A freestanding sheet of SSe₃Te₂Ti₃ was studied in LDA (remark: doubtful), where its work function equals 5.2 eV.
LiNi₂Sn (110) (Fm3̄m, #225) (film 10.6 angstroms in thickness) was studied in LDA, where its work function equals 4.4 eV.
The (110) surface of RuCoGa2 (P4/mmm) (6.2 Å film) was studied in PBEsol, where its work function equals 4.9 eV.
Within PBE, a thin (110)-oriented layer of AgMgTiTl (around 10 angstroms thick, outermost thallium swapped out for gallium) is found to have a work function of 4.1 eV.
Within PBEsol, C11b Si₂W (110) (film 6.8 angstroms in thickness) is found to have a work function of 4.4 eV. In the lab, Si2W (I4/mmm) shows a work function of 4.7 eV (approximate mid-value of reported values).
Within r2SCAN, AgAlCo (112̄0) (P3m1, #156) (film 4.2 angstroms in thickness) (remark: doubtful) is found to have a work function of 4.4 eV.
The (010) surface of MnP-type PdGe (Pnma) (7.2 Å film) was studied in revPBE, where its work function equals 4.2 eV.
The (100) surface of TaNbSb2 (Imm2) (7.4 Å film) was studied in PBE, where its work function equals 4.4 eV.
Within PW91, CrN₃Ti₂ (010) (Immm, #71) (film 4.2 angstroms in thickness) is found to have a work function of 3.3 eV.
N₃Ta₂Ti (001) (I4/mmm, #139) (film 6.5 angstroms in thickness) was studied in r2SCAN (remark: doubtful), where its work function equals 3.0 eV.
Within PBE, CoNi₂Si₆ (100) (I4/mmm, #139) (film 5.7 angstroms in thickness) is found to have a work function of 5.0 eV.
Cs (0001) (P6₃/mmc, #194) (film 4.4 angstroms in thickness) was studied in r2SCAN+D3(BJ), where its work function equals 2.2 eV. Experimentally, Cs (Im-3m) has a work function of 1.9 eV (approximate value).
Within LDA, FeB-type HfSi (100) (film 10.2 angstroms in thickness) (remark: doubtful) is found to have a work function of 2.7 eV.
NiPd₅ (101̄0) (P3̄m1, #164) (film 4.8 angstroms in thickness) was studied in WC, where its work function equals 5.1 eV.
A freestanding sheet of Bi2Te3-type In₂Te₃ (2L) was studied in r2SCAN+D3(BJ), where its work function equals 5.4 eV.
Within r2SCAN, B2 AlCo (110) (Pm3̄m, #221) (film 7.9 angstroms in thickness) is found to have a work function of 4.9 eV.
MoSi₄Ti (110) (F222, #22) (film 6.1 angstroms in thickness) was studied in PBEsol, where its work function equals 4.3 eV.
Cu₃Se₂ (100) (P4̄2₁m, #113) (film 12.8 angstroms in thickness) was studied in optB88-vdW, where its work function equals 5.6 eV.
Within LDA, a sheet of PbGeCTe (P3m1) (2 layers) is found to have a work function of 3.6 eV.
Heusler Ag₂LiSn (110) (film 4.6 angstroms in thickness) was studied in PBE, where its work function equals 3.9 eV.
Within PBE, rock-salt CHf (110) (Fm3̄m, #225) (film 9.9 angstroms in thickness) is found to have a work function of 3.5 eV. Experimentally, CHf (Fm-3m) has a work function of 4 eV.
The (100) surface of PdNiGeSi (Pmn21) (6.9 Å film) was studied in PBEsol, where its work function equals 4.6 eV.
CoCu (112̄0) (P6̄m2, #187) (film 4.9 angstroms in thickness) was studied in r2SCAN, where its work function equals 4.4 eV.
The (10-10) surface of Cd3In (R-3m) (3.9 Å film) was studied in r2SCAN, where its work function equals 3.9 eV.
Co₂FeNi₃ (110) (P4mm, #99) (film 6.9 angstroms in thickness) was studied in r2SCAN, where its work function equals 4.6 eV.
Within PBE, the (110) surface of B2 FeRh (Pm-3m) (12.8 Å film) is found to have a work function of 4.8 eV.
The (100) surface of RhCuAl4 (I422) (6.0 Å film) was studied in PBEsol, where its work function equals 4.3 eV.
A (11-20) film of ScInN2 (about 8 Å thick ({110} on the underlying cubic axes), with Sb for the outermost N) was studied in PBEsol, where its work function equals 4.2 eV.
Within SCAN, P substituting for O (site 1 of 3) in a sheet of MoO₃ (16.7% P-doped) (remark: doubtful) is found to have a work function of 7.6 eV.
Within PBE, a thin (001)-oriented layer of Ru (around 10 angstroms thick, outermost ruthenium swapped out for copper) is found to have a work function of 4.4 eV.
Within PBE+D3(BJ), CdLi (111) (Fd3̄m, #227) (film 11.2 angstroms in thickness) is found to have a work function of 3.0 eV.
Within optB88-vdW, a thin (110)-oriented layer of CdPtY (around 8 angstroms thick, outermost cadmium swapped out for mercury) is found to have a work function of 3.4 eV.